Computed values

## tetragonal BaTiO3(001) thin film (space group P4mm) with silver (001) top and bottom electrodes shorted together, 17 cation planes thick, ending in TiO2, fcc Ag strained to fit the film, abrupt single-domain model, planes counted from the interface that the polarization points away from
r2SCAN+rVV10 results
remark: not checked against measurements
mean net Bader charge on the cations of cation layer 7: 2.29 e
mean net Bader charge on the cations of cation layer 8: 1.56 e
mean net Bader charge on the cations of cation layer 9: 2.28 e
mean net Bader charge on the cations of cation layer 10: 1.56 e
mean net Bader charge on the cations of cation layer 11: 2.27 e
mean net Bader charge on the cations of cation layer 12: 1.56 e

## a shorted capacitor of polar (Pca21) Hf0.5Zr0.5O2 (001) between Ti-ended TiN(111) electrodes, 8 cation planes thick, ordered alloy, rock-salt TiN strained to fit the film, abrupt single-domain model, polarization counted from cubic fluorite, polarized from bottom to top, with one O vacancy between cation planes 1 and 2 from the bottom, on a site that is fourfold in the bulk, one per 79 Å², neutral cell, planes counted from the interface that the polarization points away from
r2SCAN+rVV10 results
remark: not checked against measurements; the film became distorted at an interface
mean net Bader charge on the cations of cation layer 7: 2.54 e
mean net Bader charge on the cations of cation layer 8: 1.96 e